compound  symmetry  case  method  result
ordered Sr0.5Ca0.5RuO3  Imm2, No. 44  uniaxial strain ε = +1.5% along [100]  r²SCAN  DOS within ~0.2 eV of EF 0.282 states/eV per atom; spin polarisation in the vicinity of the Fermi level -99.89 %; largest local spin magnetic moment μ_spin 1.438 μ_B; E_strained − E_unstrained 1.533 meV per atom; uniaxial stress (tension positive) 3.004 GPa
SnTiPb2O6  Pmm2, No. 25  +1% equibiaxial strain in (010)  PBE  effective mass of electrons 0.64 mₑ